Calculated properties

CsCd5Cl11 (C2/m, no. 12) / HSE06 / theoretical minimum direct band gap 4.61 eV / theoretical electronic band gap E_g with SOC included 4.44 eV
W4O4(PO4)5 (Cc, no. 9) / r2SCAN+U / theoretical minimum direct band gap 1.54 eV / theoretical electronic band gap E_g with SOC included 1.49 eV
BaAgNiF6 (C2) / HSE06 / theoretical minimum direct band gap 2.40 eV
NiSn3(PO4)4 (Pm, no. 6) / HSE06 / theoretical minimum direct band gap 2.19 eV / theoretical electronic band gap E_g with SOC included 2.04 eV
PbPuCl6 (R-3, no. 148) / HSE06 / theoretical minimum direct band gap 2.17 eV
LaTi2O5 (Pmmn, no. 59) / HSE06 / theoretical minimum direct band gap 0.59 eV
AgHg2I (R3m) / HSE06 / theoretical minimum direct band gap 0.72 eV / theoretical electronic band gap E_g with SOC included 0.39 eV / theoretical smallest direct gap including spin–orbit coupling (SOC) 0.68 eV
K2TcN3 (Cmcm, no. 63) / HSE06 / theoretical minimum direct band gap 1.31 eV / theoretical electronic band gap E_g with SOC included 1.21 eV